Simulation summary

Compound & Space group & System & Method & Remark & net magnetization [μ_B/atom] \\
\hline
MnFe2CoNi8 & Pmm2 & (010) in-plane biaxial strain of +1.6%, no out-of-plane cell relaxation & PBE & - & 1.31 \\
ZrVN2 & P-3m1 & - & PBE & - & 0.21 \\
TiTaO4 & P-421m & -0.75% biaxial strain in the (001) plane & SCAN & - & 0.17 \\
CdCr2Te4 & Fd-3m & - & HSEsol & - & 0.86 \\
VWN2Se2 & P4/mmm & - & r2SCAN+rVV10 & - & 0.29 \\
HfVO4 & P21 & spins alternating (010) planes & PBE & - & 0.00 \\
YbReMnSb2 & P3m1 & at 4 GPa & PBE & 4f moments left out & 0.45 \\
CrNbO4 & Cmmm & - & HSE06 & - & 0.50 \\